tetragonal Pb3Ti2O5F4 [I4/mmm], at 4 GPa; DFT (r2SCAN); CBM effective mass 0.66 m_e
monoclinic CsK2TlCl4 [P2/m], +1.5% biaxial strain in the (010) plane; DFT (LDA); CBM effective mass 0.63 m_e
orthorhombic Cd3STe2 [Imm2], -3% biaxial strain in the (001) plane; r2SCAN+rVV10; CBM effective mass 0.10 m_e
orthorhombic SrO2 [Pnma], at 10 GPa; PBEsol+D3; CBM effective mass 1.13 m_e
tetragonal LiAsO2 [P4/nmm]; DFT (LDA); CBM effective mass 0.23 m_e
InSbSSe2 [P3m1]; r2SCAN+D3(BJ); CBM effective mass 0.18 m_e
Sr2SiPtO6 [I4/m]; DFT (r2SCAN); CBM effective mass 0.82 m_e
monoclinic C4H9N5 [C2/c]; DFT (r2SCAN); CBM effective mass 4.07 m_e
orthorhombic CaMgO2 [Pmmn]; revTPSS; CBM effective mass 0.36 m_e
Au2HgSiS2Se2 [Fmm2]; TASK; CBM effective mass 0.11 m_e
Pb2ZnSSe2 [Cmc21]; HLE16; CBM effective mass 0.38 m_e
Zn2PN3 [Cmc21], -1.2% uniaxial strain along [100]; DFT (r2SCAN); CBM effective mass 0.33 m_e
cubic Cs3SF [Pm-3m]; DFT-PBEsol; CBM effective mass 0.27 m_e
PdSiS [Pca21]; DFT (r2SCAN); CBM effective mass 0.19 m_e
trigonal NaAlS2 [P-3m1]; PBEsol+D3(BJ); CBM effective mass 0.44 m_e
C12H10Cl2ZnN2O4 [P-1]; rVV10; CBM effective mass 2.75 m_e